Calculated properties

three-step thermal ALD of Ir on Ir(111) (CpIr(ethylene)2 → HI → H2), doses: 10 Pa for 2 s then 100 Pa for 10 s then 100 Pa for 10 s, with 5 s purges
functional: a mean-field microkinetic model on rev-vdW-DF2 (worse than guessing on published processes)
remark: this model missed its lab check; the model has no sink for the precursor's carbon, so any that stays limits growth; no growth of Ir, with solid C favoured; that may be false, as this functional puts deposition too far uphill
net Ir growth per cycle (200 °C): 0.036 atoms/nm²
net Ir growth per cycle (300 °C): 0.14 atoms/nm²